HSE06 hybrid DFT predicts that SnCu2Ca in No. 166 (at the lattice parameters of CaPd2Sn) has a calculated band gap of 0.00 eV.

PBEsol0 predicts that NH4At in Imm2 (+1% biaxial strain in the (001) plane) has a calculated band gap of 4.42 eV.

LDA (VWN) predicts that AlO in Immm has a calculated band gap of 1.93 eV.

DFT-LDA predicts that In4NAs3 in No. 38 ((001) biaxial strain, ε = -2.25%) has a calculated band gap of 0.00 eV.